{"formula": "LiO4Re", "sg": "P6_3mc, no. 186", "xc": "HSE06", "calculated min. direct gap [eV]": 5.98}
{"formula": "Ni2Te3Ti", "sg": "P2_1/m, no. 11", "xc": "r2SCAN+rVV10", "average volume per atom [Å^3/atom]": 22.6}
{"formula": "CFe2Mo3(210) slab", "sg": "P4_132, no. 213", "xc": "r2SCAN", "specific surface energy [J m⁻²]": 2.80}
{"formula": "MnNiSc6", "sg": "P2_1/m, no. 11", "xc": "r2SCAN", "mass per unit volume [g/cm^3]": 3.73, "energy relative to competing phases [meV atom⁻¹]": 27, "cohesion energy [eV atom⁻¹]": 4.13, "density of states at the Fermi level [per eV per atom]": 0.93}
{"formula": "GeSb4Se4", "sg": "P-3m1, no. 164", "xc": "r2SCAN+D4", "ΔE_f [eV atom⁻¹]": -0.17}
{"formula": "AuBiCeO6Sr", "sg": "P2/m, no. 10", "xc": "r2SCAN", "rigidity modulus [GPa]": 36, "Young's modulus [GPa]": 97}
{"formula": "MgO6Tc2Zn", "sg": "R3, no. 146", "xc": "r2SCAN", "calculated VBM–CBM gap [eV]": 1.48}
{"formula": "Cl5IrNi", "sg": "P-1, no. 2", "xc": "r2SCAN+U+rVV10", "largest atom-resolved magnetic moment [μ_B]": 1.64, "spontaneous magnetization [T]": 0.00, "FM stabilisation energy against the most favourable competing order [meV per magnetic atom]": -1}